| formula | system | theory | remark | ΔE_ads before reaction (negative if bound) [eV] |
|---|---|---|---|---|
| bare Si(100) with asymmetric dimers in a p(2×2) arrangement | reaction MoCl5 → MoCl4* + Cl* (dissociative adsorption), 1.18 nm² slab cell | rev-vdW-DF2//r2SCAN+rVV10 | not checked against measurements; an electron probably moves on adsorption; the surface has already gained unpaired spins | -3.51 |